Calculated properties

When LiLa2AuO2Te2 (P-4m2) (at the lattice parameters of LiLa2AuO2Se2) is calculated with PBEsol, the frequency of the lowest Γ-point optical mode (negative values denote imaginary frequencies) is 50.32 cm-1.
When Cs3OI (Pm-3m) is calculated with PBEsol, the frequency of the lowest Γ-point optical mode (negative values denote imaginary frequencies) is -78.81 cm-1.
We ran PBEsol on cooperite (PtS) (uniaxially strained by -1% along [100]) and found that its frequency of the lowest Γ-point optical mode (negative values denote imaginary frequencies) is 107.4 cm-1.
We ran PBEsol on BaLa2O4 (Cmcm) and found that its frequency of the lowest Γ-point optical mode (negative values denote imaginary frequencies) is 29.99 cm-1.
We ran r2SCAN on Hf3VAl2C2 (P3m1) and found that its frequency of the lowest Γ-point optical mode (negative values denote imaginary frequencies) is 62.02 cm-1.
We ran r2SCAN on Be3Zn2S3Se2 (R3m) and found that its frequency of the lowest Γ-point optical mode (negative values denote imaginary frequencies) is 48.54 cm-1, its orientationally averaged electronic relative permittivity ε_r,∞ is 5.477, its zero-frequency electronic refractive index (directional average) is 2.340 and its birefringence Δn (n_e − n_o) is 0.025.
We ran optPBE-vdW on lithium niobate-type MgTiO3 and found that its frequency of the lowest Γ-point optical mode (negative values denote imaginary frequencies) is 239.5 cm-1.
We ran r2SCAN on CsKPbF6 (P3m1) (-3% equibiaxial strain in (0001), other strain components zero) and found that its frequency of the lowest Γ-point optical mode (negative values denote imaginary frequencies) is 20.45 cm-1, its orientationally averaged electronic relative permittivity ε_r,∞ is 2.353, its zero-frequency electronic refractive index (directional average) is 1.534 and its birefringence Δn (n_e − n_o) is -0.021.
When AlVO4 (F-43m) (-1% biaxial strain in the (001) plane) is calculated with BLYP+U, the frequency of the lowest Γ-point optical mode (negative values denote imaginary frequencies) is -30.99 cm-1.
We ran optB88-vdW on B2BrI5 (Pm) (under an applied pressure of 4 GPa) and found that its frequency of the lowest Γ-point optical mode (negative values denote imaginary frequencies) is 49.92 cm-1.
We ran PBEsol on In2Se (P-3m1) (biaxially strained by -1% in the (11-20) plane) and found that its frequency of the lowest Γ-point optical mode (negative values denote imaginary frequencies) is 86.96 cm-1.
When Mg2Cd3S3Te2 (R3m) is calculated with PET-OMat-S+D3(BJ) (machine-learned potential), the frequency of the lowest Γ-point optical mode (negative values denote imaginary frequencies) is 21.30 cm-1.
When GeFBr (Pmn21) is calculated with rVV10, the frequency of the lowest Γ-point optical mode (negative values denote imaginary frequencies) is 28.00 cm-1.
When Ba3Ti2SnO9 (P-3m1) is calculated with PBEsol, the frequency of the lowest Γ-point optical mode (negative values denote imaginary frequencies) is 85.62 cm-1, the orientationally averaged electronic relative permittivity ε_r,∞ is 5.735, the zero-frequency electronic refractive index (directional average) is 2.395 and the birefringence Δn (n_e − n_o) is -0.023.
We ran r2SCAN on stannite-type Cu2HgSiTe4 (biaxially strained by +2% in the (110) plane) and found that its frequency of the lowest Γ-point optical mode (negative values denote imaginary frequencies) is 35.17 cm-1.
We ran r2SCAN on V2Rh3 (Immm) (under an applied pressure of 12 GPa) and found that its frequency of the lowest Γ-point optical mode (negative values denote imaginary frequencies) is 100.6 cm-1.
We ran PBEsol on Cd6S5Se (C2/m) and found that its frequency of the lowest Γ-point optical mode (negative values denote imaginary frequencies) is -35.22 cm-1.
We ran PBEsol on C15 YbCo2 (+3% equibiaxial strain in (001), other strain components zero) and found that its frequency of the lowest Γ-point optical mode (negative values denote imaginary frequencies) is 102.3 cm-1.
When 1T-MnSe2 (P-3m1) (biaxially strained by +2.25% in the (0001) plane) is calculated with rVV10, the frequency of the lowest Γ-point optical mode (negative values denote imaginary frequencies) is 131.5 cm-1.
We ran PET-OMat-S (machine-learned potential) on Ca4SbCl5 (Immm) and found that its frequency of the lowest Γ-point optical mode (negative values denote imaginary frequencies) is 25.48 cm-1.
When LaAlTe2 (Pm) (ε = -3.6% along [001], all other strain components zero) is calculated with HSE06, the frequency of the lowest Γ-point optical mode (negative values denote imaginary frequencies) is 78.36 cm-1.
We ran MACE-MPA-0 (machine-learned potential) on Ca2MgTe3 (Cc) and found that its frequency of the lowest Γ-point optical mode (negative values denote imaginary frequencies) is 32.93 cm-1.
We ran optB88-vdW on HfIrGe (P-6m2) and found that its frequency of the lowest Γ-point optical mode (negative values denote imaginary frequencies) is 90.69 cm-1.
We ran CHGNet 0.3.0+D3(BJ) (machine-learned potential) on Rb4HClBr2 (P2/m) (-1% uniaxial strain along [001]) and found that its frequency of the lowest Γ-point optical mode (negative values denote imaginary frequencies) is 33.69 cm-1.